Compound	Case	Method	Remark	Result
Be-doped cubic BN (F-43m) with 1.56% of the B sites substituted (1.3×10²¹ cm⁻³)	neutral dopants arranged periodically, fixed undoped r2SCAN cell, without spin-orbit interaction	LAK on r²SCAN geometries	not checked against measurements	Ω_cell × rms hole–dopant matrix element Mkk′ for k and k′ 0.75 Å⁻¹ apart at 0.30 eV from the band edge 13 eV Å³
InSb (F-43m) at a substitutional Be doping level of 2.3×10²⁰ cm⁻³ (In-site dopant fraction x = 1.56%)	periodic doping, neutral charge state, lattice vectors held at pristine r2SCAN+rVV10 values, SOC off	r2SCAN meta-GGA	not checked against measurements	Ω_cell × rms hole–dopant matrix element Mkk′ for k and k′ 0.42 Å⁻¹ apart at 0.18 eV from the band edge 20 eV Å³
InAlP2 (space group P-4m2) in which Mg replaces 6.25% of the Al atoms (6.8×10²⁰ cm⁻³)	periodically doped ordered alloy, neutral impurities, r2SCAN cell parameters from before doping, excluding SOC	LAK on r²SCAN geometries	not checked against measurements	Ω_cell × rms hole–dopant matrix element Mkk′ for k and k′ 0.55 Å⁻¹ apart at 0.19 eV from the band edge 37 eV Å³
Si_P-doped InAlP2 (P-4m2) at 1.56% site fraction, 3.4×10²⁰ Si/cm³	periodically doped ordered alloy, neutral impurities, r2SCAN cell parameters from before doping, excluding SOC	LAK on r²SCAN geometries	not checked against measurements	Ω_cell × rms hole–dopant matrix element Mkk′ for k and k′ 0.48 Å⁻¹ apart at 0.17 eV from the band edge 180 eV Å³